DFT results

- tetragonal CaGa₃Al (I4mm), neutral calcium-site vacancy (V_Ca), 25-atom supercell, referenced to the pure elements: HSE06 hybrid DFT (remark: doubtful: it includes the strain energy of another functional's geometry) formation energy 2.4 eV
- monoclinic WPt₃Ni (C2/c): DFT (PBEsol) volume per atom 14 Å3/atom
- hexagonal Ta₃AsP₂ (P6̄m2), (112̄0) slab, 6.6 Å slab: DFT (PBEsol) (remark: doubtful) workfunction 4.5 eV
- tetragonal VPdAu (I4mm), (100) slab, 11.0 Å slab: SevenNet-0 (machine-learned potential) surface energy σ 1.5 J/m^2